Simulation summary

| crystal | case | functional | remark | shortest Cl-Zn bond length between adsorbate and surface [Å] | shortest H-O bond length between adsorbate and surface [Å] | shortest O-H···Cl hydrogen bond length, from surface H to acceptor Cl [Å] |
|---|---|---|---|---|---|---|
| HCl adsorbed on the hydroxylated (0001) surface of wurtzite ZnO with 5.6 bridging OH per nm² | coverage 0.92 per nm², reacted: split into Cl (on Zn) and H (on O), 1 Cl-H bond opened | r2SCAN+rVV10 | the slab has an unscreened polarization field | 2.50 | 0.97 | 2.33 |